LiP2VS6 (P2/c, #13)
functional: r²SCAN+D3(BJ)
remark: not the ground state
mean bond length between the Li site and its 6 nearest neighbours: 2.640 Å

LiIn2GaI4 (P2/m)
functional: PBEsol
mean bond length between the Li site and its 6 nearest neighbours: 3.066 Å

Li6H2ClF3 (Cm, #8)
functional: HSE06
mean bond length between the Li site and its 6 nearest neighbours: 2.175 Å

LiO2I (C2/c, #15)
functional: PBEsol
mean bond length between the Li site and its 6 nearest neighbours: 2.306 Å

Li2OsRuF12 (C2, #5)
functional: PBEsol
mean bond length between the Li site and its 6 nearest neighbours: 2.036 Å